1. InGaZnO₄ (amorphous, surface OH: 6.9 nm⁻²), band of the O-H stretch of OH bonded to Ga and In (2 modes per cell) at the reacting site before the step O-H* + O-AlCl2* → (O)2AlCl* + HCl (earlier: AlCl3 monomer binds at O-H and loses Cl as HCl), cell area 1.2 nm²: DFT-PBEsol (remark: such values missed their lab check in r2SCAN+rVV10; one small patch, and a learned potential made the glass; other bonds also changed, which the equation doesn't show) intensity-weighted average harmonic wavenumber 3645 1/cm
2. ZrN in Fm-3m, S trapped at a vacancy of N, S next to 6 Zr: DFT-r2SCAN ħω_min of the three S normal modes (frozen host) 52 meV, energy quantum of the second-highest of the three localised sulfur vibrations with the host held fixed 52 meV, highest S vibrational frequency ħω in the rigid-lattice approximation 52 meV
3. amorphous indium-zinc oxide (1:3 In:Zn), O atom (bonded to 3 In and 1 Zn; 3.44 Å from the defect) at an O vacancy with one H 3.4 Å away (charge -1; as H on metal; the missing O was bonded to 3 In and 1 Zn; the metals nearest to the vacant site are In at 1.7 Å, Zn at 2.0 Å, Zn at 2.2 Å, Zn at 2.7 Å and Zn at 3.0 Å): HSE06 on r2SCAN geometries (remark: such values missed their lab check; a learned potential made the glass; it may ionize in a larger cell; metals trap two of the electrons, and in HSE06 such forms are almost never as stable as charge +1) NQCC C_Q for ¹⁷O -1.94 MHz
4. cubic IrAl in Pm3̄m, No. 221, random distribution of Ti on the Al sublattice, 2.8 defects per 100 lattice sites, i.e. 6% of the Al sublattice, static lattice, directionally averaged: LDA + Kubo-Greenwood on PBEsol geometries (remark: the extrapolation to zero broadening is over 20% unsure; spin-orbit coupling, which is left out, would probably raise it) electrical resistivity in the T → 0 limit 45.7 μΩ·cm, ratio of residual resistivity ρ_0 to defect content 16 μΩ cm per % of sites
5. amorphous gallium-zinc oxide (1:5 Ga:Zn), Zn atom (bonded to 4 O; 2.71 Å from the defect) (the higher in coupling of 2 such) at an O vacancy (charge +2; the missing O was bonded to 1 Ga and 2 Zn; nearest metals Ga at 2.4 Å, Zn at 2.7 Å, Zn at 2.7 Å, Zn at 2.7 Å and Zn at 2.8 Å): LAK on r2SCAN geometries (remark: such values missed their lab check; a learned potential made the glass) ⁶⁷Zn C_Q 26.3 MHz
6. amorphous Ga-Zn oxide (Ga:Zn = 1:2), O atom (bonded to 3 Zn; to 1 Ga and 2 Zn without the defect; 1.46 Å from the defect) at interstitial H (charge -1; as a hydroxyl; nearest metals Ga at 2.4 Å, Zn at 2.5 Å, Zn at 2.5 Å, Zn at 2.7 Å and Zn at 2.7 Å): LAK on r2SCAN geometries (remark: such values missed their lab check; a learned potential made the glass; metals trap two of the electrons, and in HSE06 such forms are almost never as stable as charge +1; includes a lasting rearrangement of the glass) NQCC C_Q for ¹⁷O -2.96 MHz
7. Mo(110) with no preadsorbed species, band of the symmetric stretch of H bonded to Mo and Si (mixed with the antisymmetric stretch of H bonded to Mo and Si; 2 modes per cell) at the reacting site after the step SiH2Cl2 → SiH2Cl* + Cl*, cell area 1.1 nm²: rev-vdW-DF2 (remark: such values missed their lab check in r2SCAN+rVV10; the product may have lower forms) intensity-weighted average harmonic wavenumber 1486 1/cm
8. HfO2 in Pca21, Si on Hf's site, net spin 1 μB at charge +1 and 0 μB at charge 0: DFT-HSE06 ΔQ (+1/0) 4.30 amu^½ Å, maximum displacement of any atom between the q = +1 and q = 0 geometries 0.32 Å
9. orthorhombic Pmc2₁ MgZnO₂ with F at 2.6×10²¹ cm⁻³ on 6.25% of O sites, ordered alloy, periodic array of neutral dopants, site beside 2 Mg and 2 Zn, at the undoped r2SCAN lattice, site symmetry m, no spin-orbit coupling: TASK on r2SCAN geometries (remark: not checked against measurements; another form is close in energy, and other methods may prefer it) doping-induced shift of the lowest VBM-derived level -0.493 eV, spectral weight of the lowest sublevel of the split valence band edge 8 %, ΔE on doping of the 2nd-lowest split VBM level -0.071 eV, share of the valence-band-edge spectral weight in the second-lowest split level 77 %
10. Si on Hf's site near the interface of HfO2 on Si(001), 6.2 Å into the amorphous HfO2 from interface 1, the upper (001) face of Si against HfO2, at a site bonded to 6 O, Fermi level at the VBM of Si, against Si and hcp Hf: HISS (remark: one site in one model; not converged with the cell's size; a hybrid's energy for a metal is a doubtful reference; not checked against measurements) defect formation energy in charge state 0 1.65 eV
11. reaction of MoCl₄ with PH₃ to form Mo(PH₂)Cl₃ and HCl in the gas phase: PBE0-D3(BJ)//ωB97X-D3(BJ) (remark: the same calculation in ωB97M-V missed its lab check on activation energies) Δ‡H at 298 K (triplet PES, referenced to separated reactants) 69.9 kJ/mol
12. w-AlN, magnesium–yttrium complex (MgAl–YAl), charge -1, atom: Y with 5 N at 2.12 to 2.90 Å, part of the defect: HSE06 ΔSCF on r2SCAN geometries (remark: such values missed their lab check, which had only other elements) Y 3d binding energy minus that of yttrium substituting for aluminum in charge state 0 -0.66 eV